First-principles data

## gas-phase dissociative ionization e⁻ + SnF4(NCMe) → SnF3(NCMe) + F⁺ + 2 e⁻, NCMe: acetonitrile
PBE0-D3(BJ)//ωB97X-D3(BJ) results
remark: not checked against measurements
thermodynamic threshold (T = 0 K): 22.04 eV

## reaction Ti(N(CH3)2)2(NH)Cl2* → Ti(N(CH3)2)2(NH)Cl* + Cl* on N/Ti-terminated TiN(100)
r2SCAN+rVV10//rev-vdW-DF2 results
remark: the same calculation in rev-vdW-DF2 missed its lab check
E_a from the adsorbed reactant: 0.63 eV

## OH-terminated amorphous SiO₂ (4.1 OH nm⁻²), etch step (*O)2SiF2 + H2O(g) + H2O(g) → (*O)SiF2(OH) + *OH + H2O(g) (H2O breaking the Si-O back bond, with a second H2O as the proton's relay; once the site has reacted with 1 HF), Si site, starting coordination 2 F (1.57, 1.58 Å) + 2 O (1.60, 1.61 Å), rupture of the 1.61 Å bond, lateral cell area 1.45 nm²
transition-state theory on HSE06-D3(BJ)//r2SCAN+rVV10 with a ωB97M-V cluster correction results
remark: r2SCAN+rVV10 missed its lab check on barriers; one patch of a glass that a learned potential made; one site of one small amorphous model; the surface is metastable, as it has a lower form
common logarithm of the rate coefficient in s⁻¹ for crossing the barrier from the adsorbed state at 25 °C: -5.4
common logarithm of the rate coefficient in s⁻¹ for crossing the barrier from the adsorbed state at 250 °C: 1.4
common logarithm of the rate coefficient in s⁻¹ for crossing the barrier from the adsorbed state at 600 °C: 4.9

## cyclo[CH2CH2CH2CH2CH2] adsorbed on N-terminated ε-TaN(10-11)
optB88-vdW//rev-vdW-DF2 results
remark: the same calculation in rev-vdW-DF2 missed its lab check
ΔE_ads (negative for stable adsorption): -0.86 eV
formation energy with CH₄(g) and H₂(g) as reference states: 2.62 eV